{"compound": "amorphous HfO₂ surface with an OH density of 6.7 nm⁻²", "system": "reaction O-H* + Y(MeCp)3 → O-Y(MeCp)2* + MeCpH (Y(MeCp)3 = tris(methylcyclopentadienyl)yttrium) at a full inhibitor layer of aniline (bound by aniline + OH* → C6H6N* + H2O; 4.2 per nm²), 1.19 nm² surface unit cell, gas-phase pressure of 10 Pa", "method": "transition-state theory on HSE06-D3(BJ)//r2SCAN+rVV10", "remark": "not checked against measurements; a surface atom is drawn up, over an unknown barrier; from a constrained structure, not a true saddle; one patch of a glass that a learned potential made; with estimated vibrations", "Arrhenius activation energy Ea with the adsorbed state as initial state, T = 250 °C [eV]": 3.53, "decadic logarithm of the rate coefficient in s⁻¹ for reaction out of the adsorbed state at 250 °C": -23.0, "log10 of the probability of reaction per gas-surface collision at 250 °C": -33.5}
{"compound": "TiN(111) with θ(O) = 1 at the next N sites and θ(H) = 1/3 on top of the O", "system": "reaction O-H* + CoCp(CO)2 → O-Co(CO)2* + CpH (CoCp(CO)2 = dicarbonyl(cyclopentadienyl)cobalt), 0.93 nm² surface unit cell, gas-phase pressure of 10 Pa", "method": "transition-state theory on rev-vdW-DF2//r2SCAN+rVV10", "remark": "not checked against measurements; a structure isn't fully relaxed", "Arrhenius activation energy for desorption of the gaseous product at 250 °C [eV]": 0.80, "log10(k_des/s⁻¹) of the gaseous product at 250 °C": 10.1}